Calculated properties

Formula & Symmetry & System & Functional & Remark & Result \\
\hline
LiAgScAlSe$_4$ & I$\bar{4}$ & - & BEEF-vdW & - & hole effective mass (harmonic mean over directions) 2.446 m_e; enthalpy of mixing ΔH$_{mix}$ from the I$\bar{4}$ end members LiAgAl$_2$Se$_4$ and LiAgSc$_2$Se$_4$ 1.930 meV/atom \\
YPtAg$_2$ & I4/mmm & - & r²SCAN+D3(BJ)-ATM+SOC & - & DOS within ~0.4 eV of E$_F$ 0.293 states/eV per atom \\
Ca$_6$Si$_2$O & P2$_1$/c & calcium-site titanium (Ti$_{\mathrm{Ca}}$) (site 1 of 3), site fraction 1/24 & r²SCAN+D3(BJ)-ATM & - & calculated maximum bandgap in the neighbourhood of the Fermi energy 0.243 eV; calculated gap between the highest occupied and lowest unoccupied levels 0.243 eV \\
Ti2NbIn & Fm-3m & - & OFR2 & - & DOS within ~0.2 eV of E$_F$ 0.890 states/eV per atom; mean Fermi speed 3.539 10⁵ m/s \\
BaRuZnP & P4/nmm & (100) surface, 4.0 Å film & HSE06 hybrid DFT & - & DOS within ~0.2 eV of E$_F$ 0.752 states/eV per atom \\
In$_3$Ga$_2$AlN$_6$ & P2 & neutral vacancy on the nitrogen sublattice (V$_{\mathrm{N}}$) (next to 2 Ga and 2 In), 24 atoms per supercell & r2SCAN meta-GGA & doubtful: the moment doesn't fit the electron count, so bands are partly filled on this k-mesh & total magnetization of the cell 0.777 μB; largest atomic spin magnetic moment 0.066 μB \\
BaGeP$_2$(110) surface & I$\bar{4}$2d & 5.1 Å thick film & HSE06 hybrid DFT & - & calculated direct gap E$_g$,dir 2.164 eV \\
LaYCu2 & Fm-3m & (110) surface, 12.4 Å film & r2SCAN meta-GGA & - & work function φ 2.9 eV \\
Ti$_2$Co$_7$(001) surface & Fmmm & 11.6 Å thick film & r2SCAN meta-GGA & doubtful & DOS within ~0.2 eV of E$_F$ 0.974 states/eV per atom; spin polarization near the Fermi level -46.87 %; largest atomic spin magnetic moment 1.895 μB \\
Ga15Al9Se12PS11 & P31m & - & r2SCAN meta-GGA & doubtful & largest atomic spin magnetic moment 0.028 μB \\
Sn$_3$Ge$_4$ & Cm & neutral vacancy on the germanium sublattice (V$_{\mathrm{Ge}}$) (site 3 of 8), 42-atom simulation cell, Ge-rich chemical potentials & DFT (PBEsol) & doubtful: it relaxed to a cell whose proportions differ from the given one's by over 8% & ΔE$_f$ 1.4 eV \\
BaIrGa$_2$(11$\bar{2}$0) surface & R$\bar{3}$m & 12.8 Å thick film & HISS & - & calculated E$_g$ 0.0 eV \\
TaNb5W2 & I4/mmm & - & SG4 & - & calculated E$_g$ 0.0 eV \\
Ta$_2$Ru(001) surface & I4/mmm & 14.5 Å thick film & HSE06 hybrid DFT & doubtful: it includes the strain energy of another functional's geometry & specific surface energy 4.1 J m⁻² \\
Nb$_5$Mo(010) surface & Cmmm & 13.7 Å thick film & DFT-LDA & doubtful: it includes the strain energy of another functional's geometry & specific surface energy 2.6 J m⁻² \\
SrLa$_5$In$_4$(110) surface & P4/mmm & 5.5 Å thick film & HSE06 hybrid DFT & - & DOS within ~0.2 eV of E$_F$ 0.693 states/eV per atom \\
Co$_2$Pt(110) surface & I4/mmm & 3.7 Å thick film & HISS & - & work function φ 4.8 eV \\
ordered BaSe$_{0.25}$Te$_{0.75}$ & Pmmm & neutral vacancy on the barium sublattice (V$_{\mathrm{Ba}}$) (site 1 of 3), 32 atoms per supercell & r2SCAN meta-GGA & - & average outward displacement of the defect's nearest neighbors 0.051 Å; maximum host-atom displacement 0.083 Å \\
InAlPSb & P222$_1$ & - & HSE06 hybrid DFT & - & calculated maximum bandgap in the neighbourhood of the Fermi energy 0.939 eV; calculated gap between the highest occupied and lowest unoccupied levels 0.939 eV \\
SrFeO$_6$I(11$\bar{2}$0) surface & P312 & 7.8 Å thick film & r2SCAN meta-GGA & not the ground state & EA 5.8 eV \\
IrAl$_2$(10$\bar{1}$0) surface & P$\bar{6}$2m & 18.4 Å thick film & DFT (PBEsol) & - & specific surface energy 2.0 J m⁻² \\
Sc$_5$SbTe$_4$ & I4/m & tellurium-site bromine (Br$_{\mathrm{Te}}$), site fraction 1/12 & PET-OMat-S (machine-learned potential) & - & substitution energy 0.4 eV \\
MnFe2Ni & P4mm & - & DFT (PBEsol) & doubtful & a-axis length 2.432 Å; c lattice constant 7.026 Å \\
AgAuSn(110) surface & F$\bar{4}$3m & 6.8 Å thick film & HSE06 hybrid DFT & - & DOS within ~0.2 eV of E$_F$ 0.387 states/eV per atom \\
Ag5Cu2 & R-3m & Zn substituting for Ag (site 1 of 3), 1 in 20 & GAM & doubtful & DOS within ~0.4 eV of E$_F$ 0.260 states/eV per atom \\
(100)-oriented UPd₂Ge₂ surface & I4/mmm, No. 139 & 8.2 Å thick & DFT-LDA & not the ground state & DOS within ~0.2 eV of E$_F$ 2.265 states/eV per atom; spin polarization near the Fermi level 65.88 % \\
Hf$_2$Ta$_2$C$_3$N & Pmmm & neutral tantalum on the hafnium site (Ta$_{\mathrm{Hf}}$) (next to 4 C and 2 N), 32-atom supercell, referenced to the pure elements & r2SCAN meta-GGA & doubtful & ΔE$_f$ 1.3 eV \\
Pt$_2$NiAl$_3$ & R3m & - & PET-OMat-S (machine-learned potential) & - & Voigt–Reuss–Hill shear modulus 20.81 GPa; Hill-averaged Young's modulus 59.30 GPa; C11 151.1 GPa; C12 110.8 GPa; C13 125.2 GPa; C33 178.1 GPa \\
Ca3La6BC2Sn3 & C2/m & - & PET-OMAD-S (machine-learned potential) & - & bulk elastic modulus 52 GPa \\
Mo$_2$Pd$_3$ & - & (001)-oriented film, approximately 10 Å thick, {100} in cubic notation, with silver replacing the outermost palladium & r2SCAN meta-GGA & - & DOS within ~0.2 eV of E$_F$ 0.965 states/eV per atom \\
CuH(11$\bar{2}$0) surface & P6$_3$mc & 4.2 Å thick film & PET-OMAD-S (machine-learned potential) & - & specific surface energy 0.7 J m⁻² \\
MgPdF$_6$ & R$\bar{3}$ & magnesium-site sodium (Na$_{\mathrm{Mg}}$), site fraction 1/4 & HSE06 hybrid DFT & - & calculated maximum bandgap in the neighbourhood of the Fermi energy 3.308 eV; calculated gap between the highest occupied and lowest unoccupied levels 0.000 eV; total magnetization of the cell 1 μB; largest atomic spin magnetic moment 0.122 μB \\